| Crystal | Space group | System | Method | Remark | Surface energy per unit area [J/m2] |
|---|---|---|---|---|---|
| (110) Al2Hf6CN surface | C2/m, #12 | 9.5-Å-thick slab | PBEsol | - | 2.53 |
| (11-20) PbTaSe2 surface | P-6m2, #187 | 6.8-Å-thick slab | PW91 | doubtful: it includes the strain energy of another functional's geometry | 0.79 |